Calculated properties

| Compound | Space group | Case | Method | Remark | Result |
|---|---|---|---|---|---|
| C | Fd-3m | Mg on C's site, charge -2, no free-carrier scattering | HSE06 (partly with r²SCAN force constants) + T-matrix and Boltzmann transport | the same calculation in r2SCAN missed its lab check on dopants that give free carriers; from a small supercell, whose images affect the defect strongly | phonon thermal conductivity at room temperature and a defect density of 1 × 10¹⁷ cm⁻³ 2590 W/(m K); phononic thermal conductivity at room temperature with 1 × 10¹⁸ defects per cubic centimeter 2420 W/(m K); lattice thermal conductivity (LTC) with 1 × 10^19 defects/cm^3 at room temperature 1700 W/(m K); k<sub>ph</sub> (300 K, defect conc. 1e20 cm⁻³) 732 W/(m K); lattice part of the thermal conductivity at room temperature with 1 × 10²¹ defects per cm³ 266 W/(m K) |
| ZnInGaO4 | R3m | P on O's site, ordered model, (3 Ga + 1 Zn)-coordinated O site, charge -1, no free-carrier scattering, 1e20 defects/cm³ | r²SCAN + T-matrix and Boltzmann transport | this method missed its lab check on dopants that give free carriers; the defect's scattering is probably a little low; the real, disordered material conducts heat much less well | 300 K lattice thermal conductivity k<sub>⊥c</sub> 18.2 W/(m K); c-axis lattice thermal conductivity κ<sub>L</sub> at room temperature 15.0 W/(m K) |